Computed values

Si(111) with one H on each top Si atom, etch step (*Si)3SiF + HF(g) → (*Si)2SiF2 + *SiH (HF breaking the Si-Si back bond), 1.15 nm² cell | ωB97M-V//r2SCAN+rVV10 (remark: not checked against measurements) | energy of adsorption before the reaction step (negative if bound): -0.27 eV | energy of reaction, separated reactants to product: -0.66 eV
gaseous ReO3(OH)⁻, doublet, anion of: hydroxotrioxorhenium | ωB97X-D3(BJ) | Hirshfeld charge on Re: 0.61 e | algebraically smallest Hirshfeld (stockholder) charge on one oxygen atom bound solely to the central rhenium: -0.48 e | highest Hirshfeld charge on a terminal O atom bonded to the central Re: -0.44 e | Hirshfeld charge on the OH ligand: -0.26 e | Hirshfeld ρs(Re): 0.65 | lowest Hirshfeld spin population among terminal O ligands on the Re center: 0.01
H3PO4-assisted hydrolysis of the Si-O bond in Si(OH)3-OB(OH)2 (a borosilicate glass cluster model) in aqueous solution, 3 further explicit waters, etchant at 1 mol/L, an alternative to the lowest path found, associative path | ωB97M-V/SMD//B3LYP-D4 (remark: this method missed its lab check) | Gibbs free energy barrier at 25 °C (largest rise from the reactants or any preceding minimum): 80.8 kJ mol⁻¹
Mo (space group Im-3m), step along [0-11] (that of faces tilted towards (100)) on the (211) surface, unreconstructed, one layer high, from the vicinal (311) surface with terraces 7.2 Å wide | r2SCAN+rVV10 on rescaled PBEsol geometries (remark: such dipoles came out smaller than the few measured ones) | step-induced dipole moment μ per edge repeat (μ > 0 lowers the work function): 0.187 D